Simulation summary

1. Zr₂PdCu (P4/mmm, no. 123), ε = +2% along [110], all other strain components zero: GGA-PBEsol average DOS within approximately ±0.2 eV of the Fermi level 1.081 states/eV per atom, mean Fermi speed 3.412 10⁵ m/s, energy relative to the unstrained structure 3.996 meV per atom, σ_uniaxial (tensile > 0) 3.725 GPa
2. CrCo₄Ga₃ (P4/mmm, no. 123): OFR2 average DOS within approximately ±0.2 eV of the Fermi level 0.540 states/eV per atom, spin polarization near the Fermi level 56.08 %, maximum local spin moment 1.639 μB
3. Zr₄N (Pm-3m, no. 221): OFR2 average DOS within approximately ±0.2 eV of the Fermi level 0.814 states/eV per atom
4. MgIn₂P₂ (P6₃/mmc, no. 194): HSE06 hybrid DFT average DOS within approximately ±0.2 eV of the Fermi level 0.024 states/eV per atom
5. Y₃Cu₂In₃ (P-62m, no. 189): HISS average DOS within approximately ±0.2 eV of the Fermi level 0.459 states/eV per atom
6. Pt₂Ge₃Se₅ (R-3m, no. 166): r2SCAN meta-GGA (remark: doubtful) average DOS within approximately ±0.2 eV of the Fermi level 0.416 states/eV per atom
7. Hf₃PdCoNiAl₃ (P-6, no. 174): GGA-PBEsol average DOS within approximately ±0.2 eV of the Fermi level 0.423 states/eV per atom
8. CrV₃P₄ (Pm, no. 6), under biaxial strain of +1% in the (001) plane: GGA-PBEsol average DOS within approximately ±0.2 eV of the Fermi level 0.560 states/eV per atom, energy relative to the unstrained structure 2.283 meV per atom, avg. in-plane stress (+ = tension) 2.922 GPa